## reaction Ru(CH2CHCHCH2)(PhEt)* → Ru(CH2CHCHCH)(PhEt)* + H* on Ru(0001) precovered with 1.3 PhEt per nm², 1.59 nm² cell, PhEt: ethylbenzene
r2SCAN+rVV10//rev-vdW-DF2 results
remark: the same calculation in rev-vdW-DF2 missed its lab check on clean surfaces' barriers; an adsorbate's ring lies on the surface, and has nearly left its metal
activation barrier from the adsorbed reactant: 0.26 eV

## reaction Zn(C2H5)2* → Zn(C2H5)* + C2H5* on Ir(111) precovered with 1.9 hfac per nm², 1.61 nm² cell, hfac: hexafluoroacetylacetonate
rev-vdW-DF2 results
remark: this method missed its lab check on clean surfaces' barriers; further bonds break past the saddle
activation barrier from the adsorbed reactant: 0.00 eV
energy of the transition state relative to the gas-phase reactant: -1.80 eV

## reaction Mo(PhEt)2* → Mo(PhEt)* + PhEt* on Mo(110) precovered with 4.6 O per nm², 1.75 nm² cell, PhEt: ethylbenzene
optB88-vdW//rev-vdW-DF2 results
remark: the same calculation in rev-vdW-DF2 missed its lab check on clean surfaces' barriers; the path may rise further; only an estimate, as no saddle converged
activation barrier from the adsorbed reactant: 0.90 eV

## reaction Rh(acac)(cod)* → Rh(cyclo[CH2CH2CHCHCH2CHCHCH])(acac)* + H* on Rh(100), acac: acetylacetonate, cod: 1,5-cyclooctadiene
rev-vdW-DF2 results
remark: this method missed its lab check
activation barrier from the adsorbed reactant: 0.50 eV
energy of the transition state relative to the gas-phase reactant: -2.76 eV